## clean W(110) vs. a-Si3N4, σ(NH2) = 4.3 nm⁻², σ(NH) = 4.3 nm⁻², initial uptake of tetrakis(dimethylamido)hafnium after the inhibitor acetic acid (100 Pa; a layer with a one-molecule gap in each cell wherever it stays), at 10 Pa precursor
transition-state theory on optB88-vdW//r²SCAN+rVV10 (no better than guessing on published processes) results
remark: r2SCAN+rVV10 missed its lab check on sticking probabilities; first steps on ideal surfaces, not a film's selectivity; one patch of a glass that a learned potential made; the slab has a lower form; this approach missed its lab check on selectivity; uptake on Si3N4 may be too low; uptake on W(110) is rough
decadic logarithm of the uptake rate ratio r(W(110))/r(Si3N4) at 150 °C: -20.0
decadic logarithm of the uptake rate ratio r(W(110))/r(Si3N4) at 250 °C: -16.6
decadic logarithm of the uptake rate ratio r(W(110))/r(Si3N4) at 350 °C: -14.2